## free-standing slab model of the (110) surface of polar orthorhombic Pmn2_1 HfO2 containing 5 cation layers, indexed on a 3.4 × 5.1 × 3.8 Å cell, with 2 × (O replaced by 2 F) on each face per 47 Å² cell
r²SCAN+rVV10 results
remark: not checked against measurements
change from the bulk in the spacing between cation layers 1 and 2 (counted from the surface, mean of both faces): 0.5 %
change from the bulk in the spacing between cation layers 2 and 3 (counted from the surface, mean of both faces): 0.3 %

## a free-standing (110) film of 8 cation layers cut from tetragonal (P42/nmc) Hf0.5Zr0.5O2, indexed on a 3.6 × 3.6 × 5.2 Å cell, Hf and Zr in alternate planes, bare
r²SCAN+rVV10 results
remark: this method missed its lab check; it may have no barrier to the lower form; only metastable
change from the bulk in the spacing between cation layers 1 and 2 (counted from the surface, mean of both faces): 5.0 %
change from the bulk in the spacing between cation layers 2 and 3 (counted from the surface, mean of both faces): 1.9 %
change from the bulk in the spacing between cation layers 3 and 4 (counted from the surface, mean of both faces): 1.4 %
change from the bulk in the spacing between cation layers 4 and 5 (counted from the surface, mean of both faces): 0.6 %

## a free-standing (100) film of 6 cation layers cut from non-polar orthorhombic (Pbcn) ZrO2, indexed on a 5.0 × 5.6 × 5.2 Å cell, at +3% biaxial strain, bare
r²SCAN+rVV10 results
remark: this method missed its lab check; the Pbcn crystal isn't quite a minimum
change from the bulk in the spacing between cation layers 1 and 2 (counted from the surface, mean of both faces): -0.6 %
change from the bulk in the spacing between cation layers 2 and 3 (counted from the surface, mean of both faces): 0.1 %
change from the bulk in the spacing between cation layers 3 and 4 (counted from the surface, mean of both faces): -0.1 %